crystal  case  functional  minimum nonbonded H(ads)···Ru(surf) distance [angstrom]
SiMe3(NHSiMe3) adsorbed on Ru(0001), with a full layer of H in fcc hollows  coverage 0.99 per nm², intact  r2SCAN+rVV10  2.97